DFT results

Within PBEsol, neutral V_{Cu} (site 3 of 3) in AlCu4Ca2Ge3 in P-4m2, no. 115 (30-atom cell) is found to have a density of states within about 0.4 eV of the Fermi level of 0.415 states/eV per atom. Within vdW-DF-cx, Ge substituting for Ga in Y2Ir3Ga in R-3m (1 in 4) is found to have a density of states within about 0.4 eV of the Fermi level of 0.622 states/eV per atom. As_{Se} (next to 3 Ti) in MoTiSe2Te2 in P3m1, no. 156 (1 in 8) was studied in r2SCAN+rVV10, where its density of states within about 0.4 eV of the Fermi level equals 0.309 states/eV per atom. Hf_{La} in In8IrLa2 in Cmmm, no. 65 (1 in 6) was studied in r2SCAN, where its density of states within about 0.4 eV of the Fermi level equals 0.373 states/eV per atom. Within HSE06, Zn5CuHf6 in Immm, no. 71 is found to have a density of states within about 0.4 eV of the Fermi level of 0.446 states/eV per atom. Within r2SCAN, neutral Mo_{Ti} in Mo7Ti in R-3m, no. 166 (32-atom cell) is found to have a density of states within about 0.4 eV of the Fermi level of 0.500 states/eV per atom. Within r2SCAN, Ta_{Ti} in MoTiHfSi6 in P2, no. 3 (1 in 4) is found to have a density of states within about 0.4 eV of the Fermi level of 0.265 states/eV per atom. Si6C5Ge in Pm, no. 6 was studied in HSE06, where its density of states within about 0.4 eV of the Fermi level equals 0.066 states/eV per atom. Within r2SCAN, NbZrHf6N8 in C2, no. 5 is found to have a density of states within about 0.4 eV of the Fermi level of 0.293 states/eV per atom and an energy of mixing from Hf3NbN4 and Hf3ZrN4 in the C2/c structure of -1.013 meV/atom. Within TM, a neutral Ti-on-In antisite in Ti2Ir2In in P4/mbm (30-atom cell) is found to have a density of states within about 0.4 eV of the Fermi level of 0.644 states/eV per atom. Within r2SCAN, Sc_{Hf} in AgPd2Hf in P4/mmm, no. 123 (1 in 8) is found to have a density of states within about 0.4 eV of the Fermi level of 0.316 states/eV per atom. In substituting for Pt (next to 5 Se and 1 Te) in Pt2Se3Te in C2/m (1 in 12) was studied in rVV10, where its density of states within about 0.4 eV of the Fermi level equals 0.294 states/eV per atom. Y3Au2Al3 in P-62m was studied in revTPSS, where its density of states within about 0.4 eV of the Fermi level equals 0.615 states/eV per atom. Within r2SCAN, neutral Y_{Al} in Al3Ga2CuY3 in P31m, no. 157 (27-atom cell) is found to have a density of states within about 0.4 eV of the Fermi level of 0.424 states/eV per atom. Zr3AlC2 MAX phase in P63/mmc was studied in LDA, where its density of states within about 0.4 eV of the Fermi level equals 0.315 states/eV per atom. Sn2Ca6NS in Fm-3m, no. 225 was studied in LDA, where its density of states within about 0.4 eV of the Fermi level equals 0.501 states/eV per atom. Within PBEsol, a neutral Sr-on-Pt antisite in BaSrPtZn in R3m (28-atom cell) is found to have a density of states within about 0.4 eV of the Fermi level of 0.805 states/eV per atom. Neutral Pd_{i} in Ag15Pd in P-6m2, no. 187 (32-atom cell) was studied in LDA, where its density of states within about 0.4 eV of the Fermi level equals 0.294 states/eV per atom. Neutral Al_{Cu} (13-fold site) in Al4Cu2AgIr in P3m1, no. 156 (32-atom cell) was studied in r2SCAN, where its density of states within about 0.4 eV of the Fermi level equals 0.226 states/eV per atom. Within vdW-DF2, ScRh3Si7 in R-3c is found to have a density of states within about 0.4 eV of the Fermi level of 0.245 states/eV per atom. Within r2SCAN, neutral V_{Hf} in ZnRh2Hf in P4/mmm, no. 123 (32-atom cell) is found to have a density of states within about 0.4 eV of the Fermi level of 0.303 states/eV per atom. Sr_{Ca} in SnIn8Ca2 in Cmmm, no. 65 (1 in 6) was studied in r2SCAN+SOC, where its density of states within about 0.4 eV of the Fermi level equals 0.463 states/eV per atom. Neutral V_{Se} (4-fold site) in SnYSe2O in P4/nmm, no. 129 (30-atom cell) was studied in HISS, where its density of states within about 0.4 eV of the Fermi level equals 0.107 states/eV per atom. Within HSEsol, a neutral Au-on-Pt antisite in Pt2PdAu9 in P4/mmm (24-atom cell) is found to have a density of states within about 0.4 eV of the Fermi level of 0.255 states/eV per atom.